Within PBE0-D3(BJ)//ωB97X-D3(BJ), the gas-phase ion-pair formation e⁻ + BrCN → CBr⁻ + N⁺ + e⁻ (parent molecule: cyanogen bromide) (remark: not checked against measurements) is found to have a thermodynamic threshold (T = 0 K) of 21.16 eV. Within B2GP-PLYP-D3(BJ)//ωB97X-D3(BJ), the gas-phase dissociative electron attachment e⁻ + HfCp2F → HfCpF + Cp⁻ (remark: not checked against measurements) is found to have a thermodynamic threshold (T = 0 K) of 2.83 eV. the gas-phase dissociative electron attachment e⁻ + GaH(NMe2)2 → GaH(NMe2) + NMe2⁻ was studied in PBE0-D3(BJ)//ωB97X-D3(BJ) (remark: not checked against measurements), where its thermodynamic threshold (T = 0 K) equals 2.64 eV. Within PBE0-D3(BJ)//ωB97X-D3(BJ), the gas-phase dissociative electron attachment e⁻ + SnH(vinyl) → Sn(vinyl)⁻ + H (remark: not checked against measurements) is found to have a thermodynamic threshold (T = 0 K) of 1.41 eV. Within PBE0-D3(BJ)//ωB97X-D3(BJ), the gas-phase ion-pair formation e⁻ + CuH(hfac) → CuH⁺ + hfac⁻ + e⁻ (hfac: hexafluoroacetylacetonato) (remark: not checked against measurements) is found to have a thermodynamic threshold (T = 0 K) of 8.22 eV. Within B2GP-PLYP-D3(BJ)//ωB97X-D3(BJ), the gas-phase dissociative electron attachment e⁻ + C6H5Cl → C6H4Cl⁻ (SMILES Clc1[c]cccc1) + H (parent molecule: chlorobenzene) (remark: not checked against measurements) is found to have a thermodynamic threshold (T = 0 K) of 3.14 eV. the gas-phase ion-pair formation e⁻ + InMe(PH3) → In(PH3)⁺ + CH3⁻ + e⁻ was studied in ωB97M-V//ωB97X-D3(BJ) (remark: not checked against measurements), where its thermodynamic threshold (T = 0 K) equals 7.44 eV. Within r²SCAN-D4//ωB97X-D3(BJ), the gas-phase dissociative ionization e⁻ + CuCl(NCMe) → CuCl⁺ + MeCN + 2 e⁻ (NCMe: acetonitrile) (remark: not checked against measurements) is found to have a thermodynamic threshold (T = 0 K) of 11.92 eV. the gas-phase dissociative ionization e⁻ + AlMe2(GeH3) → AlMe(GeH3) + CH3⁺ + 2 e⁻ was studied in B2GP-PLYP-D3(BJ)//ωB97X-D3(BJ) (remark: not checked against measurements), where its thermodynamic threshold (T = 0 K) equals 13.14 eV. Within ωB97M-V//ωB97X-D3(BJ), the gas-phase dissociative electron attachment e⁻ + FeCpH(CO) → FeCp(CO)⁻ + H (remark: not checked against measurements; spin-contaminated) is found to have a thermodynamic threshold (T = 0 K) of 1.74 eV. the gas-phase dissociative ionization e⁻ + Sn(OtBu) → Sn + OtBu⁺ (rearranged) + 2 e⁻ was studied in r²SCAN-D4//ωB97X-D3(BJ) (remark: not checked against measurements; an atom's spin-orbit lowering may be too small), where its thermodynamic threshold (T = 0 K) equals 9.10 eV. the gas-phase dissociative electron attachment e⁻ + SiH2(OtBu) → SiH2⁻ + OtBu was studied in ωB97M-V//ωB97X-D3(BJ) (remark: not checked against measurements), where its thermodynamic threshold (T = 0 K) equals 2.66 eV.